First-principles data

Calculations on N on O's site in amorphous InGaZnO4 of low density (5.24 g/cm³) (at an O site originally bonded to Ga at 1.81 Å, Ga at 1.86 Å, Zn at 2.00 Å) with HSE06 (relaxed in HSE06) (remark: a learned potential made the glass; not checked against measurements, and a related check on crystals missed; one site in one model) yield a reaction energy for filling the oxygen vacancy with ½N2 (charge state 0 → -1, Fermi level at the CBM, negative if favorable) of 0.98 eV and a reaction energy for filling the oxygen vacancy with ½N2 (charge state +2 → -1, Fermi level at the CBM, negative if favorable) of -0.32 eV.
Calculations on a C atom (in C3H6O; bonded to 3 H and C; C-C 1.52 Å) of reacted acetone (inserted into a surface Si-O bond) on SiO2 (amorphous, 4.1 surface OH per nm²) (coverage 0.69 per nm²) with r²SCAN+rVV10 (remark: one small patch, and a learned potential made the glass; the surface is metastable, as it has a lower form; other products may be lower) yield a bond distance R(C–H) of 1.09 angstrom and a height above the topmost non-hydrogen atom of the adsorbate-free surface of -0.6 angstrom.